Calculated properties

With r2SCAN+rVV10, we obtain for BaCu₂O₄ (Pnma) a shear modulus of 27 GPa and a Young's modulus of 71 GPa. With r2SCAN+U+rVV10, we obtain for betaII-Li₃VO₄ a density of 2.72 g/cm³ and an energy above competing phases of -150 meV/atom. Calculations on the (1112) surface of Cd7Sb2Te4 (P42/nmc) with the study of adsorption in HSE06 (starting from r2SCAN+rVV10's structures) yield an adsorption energy of O by HSE06 of 1.33 eV, an adsorption energy of S by HSE06 of -0.12 eV and an adsorption energy of O less that of S by HSE06 of 1.46 eV. With r²SCAN, we obtain for CuSc₃O₆ (Ibca) a largest atomic moment of 0.96 μB, a magnetisation of 0.00 T and a lead of parallel spins over the best other order of -19 meV per magnetic atom. Calculations on the (210) surface of CuInTiS4 (P4122) with r2SCAN+rVV10 (remark: may be polar) yield a surface energy of 0.72 J/m². With r2SCANh, we obtain for Ca₂₃HfSn₄O₃₂ (Amm2) a net moment of 0.00 μB per atom. With r²SCAN, we obtain for the Hf₄MoGe₃ (001) surface (I4/mcm) a work function of 3.90 eV. With LDA, we obtain for YScPd₂ (Fm-3m) an energy of formation of -0.87 eV per atom. Calculations on a silver interstitial (Agᵢ) in Mg₁₀GeTe₁₂ (P3) with r²SCAN (remark: in a cell of 23 atoms, may include the filling of a band) yield a binding energy of one added Ag atom of 0.19 eV. Calculations on MgIn₄ (I4/mmm) with r2SCAN+rVV10 yield a theoretical band gap of 0.00 eV. Calculations on HfZrO4 (P21) with r²SCAN yield a density of 8.22 g/cm³, an energy above competing phases of 19 meV/atom and a cohesive energy of 7.67 eV/atom. Calculations on the BaSb₃ (201) surface (C2/m) with r2SCAN+rVV10 yield a surface energy of 0.57 J/m².